LuOBr in P4/nmm, electron carriers by HSE06 with spin–orbit coupling => S at carrier concentration 1e+18 cm⁻³ and T = 600 K -526 μV K⁻¹, S at carrier concentration 1e+19 cm⁻³ and T = 600 K -330 μV K⁻¹, S at carrier concentration 1e+20 cm⁻³ and T = 600 K -152 μV K⁻¹, S at carrier concentration 1e+21 cm⁻³ and T = 600 K -56 μV K⁻¹